According to PBEsol, a C_S^{0} center (site 2 of 2) in Y8CSe3S4 (R-3m, No. 166) (32-atom cell) has an average DOS within approximately ±0.4 eV of the Fermi level of 0.317 states/eV per atom.
At the PBEsol level, a vanadium substitutional on titanium (next to 1 Ga, 12 Mn and 3 Ti) in Ti3Mn8Ga (P3m1, No. 156) (1 in 9) shows an average DOS within approximately ±0.4 eV of the Fermi level of 1.122 states/eV per atom.
At the r²SCAN+SOC level, RuNiCu4Al6 (P4mm, No. 99) shows an average DOS within approximately ±0.4 eV of the Fermi level of 0.235 states/eV per atom.
According to PBEsol, Fe substituting for V (site 4 of 5) in V12AuSi3 (Pmmm) (1 in 24) has an average DOS within approximately ±0.4 eV of the Fermi level of 1.125 states/eV per atom.
According to r2SCAN, Ga substituting for Al (next to 8 Al and 6 Mo) in Mo4Al3 (I4/mmm) (1 in 15) has an average DOS within approximately ±0.4 eV of the Fermi level of 0.493 states/eV per atom.
According to r2SCAN, a Bi_Ti center in Ti3AlC (R-3m, No. 166) (1 in 21) has an average DOS within approximately ±0.4 eV of the Fermi level of 0.729 states/eV per atom.
According to HSE06, a V_Ni^{0} center (next to 4 Mn, 4 Ni and 4 Pt) in Mn2FePt2Ni7 (Cmmm, No. 65) (24-atom cell) has an average DOS within approximately ±0.4 eV of the Fermi level of 0.314 states/eV per atom, a spin polarisation in the vicinity of the Fermi level of -28.77 %, a total magnetization of the cell of 34.72 μ_B and a largest local magnetic moment (spin contribution) of 4.110 μ_B.
According to PBEsol, LaYNi2Ge4 (C2, No. 5) has an average DOS within approximately ±0.4 eV of the Fermi level of 0.419 states/eV per atom.
At the PBEsol level, a Ga_Fe center (next to 8 Fe) in D03 Fe3Al (8.33% Ga) shows an average DOS within approximately ±0.4 eV of the Fermi level of 1.103 states/eV per atom, a spin polarisation in the vicinity of the Fermi level of -29.20 %, a total magnetization of the cell of 19.6 μ_B and a largest local magnetic moment (spin contribution) of 2.477 μ_B.
According to HSE06, a V_C^{0} center (next to 1 Cr and 5 Ta) in Ta5CrC6 (P-1, No. 2) (36-atom cell) has an average DOS within approximately ±0.4 eV of the Fermi level of 0.234 states/eV per atom, a spin polarisation in the vicinity of the Fermi level of 1.00 %, a total magnetization of the cell of 7.338 μ_B and a largest local magnetic moment (spin contribution) of 2.554 μ_B.
According to PBEsol, Si substituting for Ga (site 2 of 4) in La2FeGa10 (Fmmm) (1 in 20) (remark: not the ground state) has an average DOS within approximately ±0.4 eV of the Fermi level of 0.444 states/eV per atom, a spin polarisation in the vicinity of the Fermi level of -33.41 %, a total magnetization of the cell of 1.566 μ_B and a largest local magnetic moment (spin contribution) of 0.904 μ_B.
According to r²SCAN+SOC, a Zn_Al center (site 7 of 7) in Ti5Al11 (P4mm, No. 99) (1 in 22) has an average DOS within approximately ±0.4 eV of the Fermi level of 0.441 states/eV per atom.
According to vdW-DF, an Ag_Rh center (site 1 of 5) in FeIr3Rh12 (P4/mmm, No. 123) (8.33% Ag) has an average DOS within approximately ±0.4 eV of the Fermi level of 1.250 states/eV per atom, a spin polarisation in the vicinity of the Fermi level of -1.58 %, a total magnetization of the cell of 3.762 μ_B and a largest local magnetic moment (spin contribution) of 3.106 μ_B.
According to LAK, Zr3Ti3CoSe2 (P-62m, No. 189) has an average DOS within approximately ±0.4 eV of the Fermi level of 0.713 states/eV per atom.
At the HSE06 level, a Pt_Ir center (site 1 of 3) in MgSc6Ir5 (C2/m, No. 12) (1 in 10) shows an average DOS within approximately ±0.4 eV of the Fermi level of 0.242 states/eV per atom.
At the r2SCAN level, WCo4 (I4/m, No. 87) shows an average DOS within approximately ±0.4 eV of the Fermi level of 0.839 states/eV per atom, a spin polarisation in the vicinity of the Fermi level of -60.05 % and a largest local magnetic moment (spin contribution) of 1.412 μ_B.
At the r²SCAN+rVV10 level, an Al_Si center (3-fold site) in Hf3Ni2Si4 (C2/m, No. 12) (1 in 12) shows an average DOS within approximately ±0.4 eV of the Fermi level of 0.361 states/eV per atom.
At the r²SCAN+rVV10 level, a Rh_Ni^{0} center in YRh4NiGa2 (P4/mmm, No. 123) (32-atom cell) shows an average DOS within approximately ±0.4 eV of the Fermi level of 0.523 states/eV per atom, a spin polarisation in the vicinity of the Fermi level of -32.75 %, a total magnetization of the cell of 6.278 μ_B and a largest local magnetic moment (spin contribution) of 1.046 μ_B.
At the optB88-vdW level, a V_Hf^{0} center (site 1 of 3) in Hf5Ru4Zn (P4/mmm, No. 123) (40-atom cell) shows an average DOS within approximately ±0.4 eV of the Fermi level of 0.366 states/eV per atom.
At the PBEsol level, a Ga_Al center in MnAlSi (P4/nmm, No. 129) (1 in 8) shows an average DOS within approximately ±0.4 eV of the Fermi level of 0.540 states/eV per atom, a spin polarisation in the vicinity of the Fermi level of -42.47 %, a total magnetization of the cell of 12.46 μ_B and a largest local magnetic moment (spin contribution) of 1.593 μ_B.
At the WC level, an In_Au center in Pt3Au (P4/mmm, No. 123) (25% In) (remark: doubtful) shows an average DOS within approximately ±0.4 eV of the Fermi level of 1.119 states/eV per atom.
At the GFN1-xTB (tight binding) level, MoW3S6 (Pm, No. 6) shows an average DOS within approximately ±0.4 eV of the Fermi level of 0.316 states/eV per atom and a Mo2S3–W2S3 mixing energy (P21/m endmembers as reference) of -32.72 meV per atom.
At the LDA level, a N_C center (site 2 of 6) in Ti2Ta2AlC3 (P3m1, No. 156) (16.7% N) shows an average DOS within approximately ±0.4 eV of the Fermi level of 0.322 states/eV per atom.
At the HSE06 level, BaNi3Ga2 (P-1, No. 2) shows an average DOS within approximately ±0.4 eV of the Fermi level of 0.440 states/eV per atom.
According to SOGGA, Ni6CuAgSnPb11 (Pm, No. 6) has an average DOS within approximately ±0.4 eV of the Fermi level of 0.522 states/eV per atom.
According to r2SCAN, Nb2VW (P4/mmm, No. 123) (remark: not the ground state; doubtful) has an average DOS within approximately ±0.4 eV of the Fermi level of 1.211 states/eV per atom.
According to r2SCAN, a Pd_Au^{0} center in CrPdAu2 (P4/mmm, No. 123) (32-atom cell) has an average DOS within approximately ±0.4 eV of the Fermi level of 0.647 states/eV per atom, a spin polarisation in the vicinity of the Fermi level of 72.89 %, a total magnetization of the cell of 33.41 μ_B and a largest local magnetic moment (spin contribution) of 3.879 μ_B.
At the r2SCAN level, Y3PdPtCd4 (Cm, No. 8) shows an average DOS within approximately ±0.4 eV of the Fermi level of 0.437 states/eV per atom and an Y3Pd2Cd4–Y3Pt2Cd4 mixing energy (C2/m endmembers as reference) of -0.535 meV per atom.
According to PBEsol, a Ta_V center in Nb6VPd (I4/mmm, No. 139) (1 in 4) has an average DOS within approximately ±0.4 eV of the Fermi level of 0.991 states/eV per atom.
At the PBEsol level, a S_B center in Mg2B (C2/m, No. 12) (1 in 18) shows an average DOS within approximately ±0.4 eV of the Fermi level of 0.300 states/eV per atom.
At the r2SCAN level, YPTe (P21/m, No. 11) shows an average DOS within approximately ±0.4 eV of the Fermi level of 0.271 states/eV per atom.
According to r2SCAN, a Sn_Pt center in L11 PtCu (25% Sn) has an average DOS within approximately ±0.4 eV of the Fermi level of 0.303 states/eV per atom.